DFT results

a (001) superlattice of perovskite SrTiO3 and BaTiO3, 2 and 2 cation planes in turn, stress-free, space group Cm, pseudocubic axes a ≤ b, single domain at 0 K and fixed strain
functional: GGA-PBEsol
remark: the same calculation in r2SCAN+rVV10 missed its lab check; functionals disagree over twofold along one direction; the cell is polar, so this may be a frozen ferroelectric's response; its symmetry isn't settled; omits the quantum motion that keeps real SrTiO3 non-polar
lowest principal value of the static dielectric constant κ: 58.5
intermediate principal static dielectric constant: 116
largest principal component of the total (electronic + ionic) static dielectric tensor: 142

bare α-Al2O3 (0001) substrate, O atom (bonded to C, and to Al of the surface; one of 2 alike) of intact adsorbed CO2, 0.73 nm⁻² coverage
functional: r²SCAN on r²SCAN+rVV10 geometries
ground-state q_Bader(O): -1.29 e
Bader charge on O in the core-hole state, including the charge of the hole: -0.73 e
gain in QTAIM electron population of the adsorbate due to the core hole (exaggerates the charge transfer): 0.30